1. amorphous SiO₂ surface bearing 4.1 OH groups per nm², reaction O-H* + HfCp(NMe2)3 → O-Hf(C5H5)(NMe2)2* + HNMe2 (HfCp(NMe2)3 = (cyclopentadienyl)tris(dimethylamido)hafnium) at a full inhibitor layer of bis(dimethylamino)dimethylsilane (bound by SiMe2(NMe2)2 + H* → SiC4H12N* + C2H7N; 2.1 per nm²), 1.45 nm² cell, gas at 10 Pa: transition-state theory on rev-vdW-DF2//r²SCAN+rVV10 (remark: not checked against measurements; an unconfirmed saddle; one patch of a glass that a learned potential made; the slab has a lower form; with estimated vibrations) Arrhenius activation energy of the surface reaction starting from the adsorbed state at 250 °C 0.84 eV, log10(k/s⁻¹) from the adsorbed state at 250 °C 1.7, log10 of the reaction probability per surface collision at 250 °C -11.5
2. 4H-SiC (space group P6₃mc), oxygen–carbon defect pair (Oᵢ–C_Si), 4H polytype, charge 0, on the Si site with 4 C at 1.88 to 1.89 Å and the C site with 4 Si at 1.88 to 1.90 Å, atom: O with 1 C at 1.42 Å and 2 Si at 1.61 to 1.96 Å, part of the defect: PBEsol ΔSCF on r²SCAN geometries (remark: such values missed their lab check) O 1s core-level binding energy shift relative to substitutional O on the C site in charge state +2 -1.84 eV
3. the gas-phase reaction MgCp(NMe2) → MgCp + NMe2: CCSD(T)//PBE0-D3(BJ) (remark: not checked against measurements) enthalpy of bond dissociation at 298 K 286.6 kJ/mol
4. surface reaction MoOCl₄(ads) + Zn(ads) → MoOCl₃(ads) + ZnCl(ads) on Mo(110) bearing 14.3 preadsorbed Zn per nm², 1.12 nm² cell: rev-vdW-DF2 (remark: the barrier may be too low, as DFT didn't follow the whole path; DFT didn't follow the whole path) TS Mo···Cl distance (bond cleavage) 2.46 Å, forming Cl-Zn bond distance at the TS 2.68 Å, magnitude of the TS imaginary frequency with the slab atoms held fixed 16 cm^-1, q_Bader(ads) at the TS -1.01 e, ΔZPE‡ (forward) -0.02 eV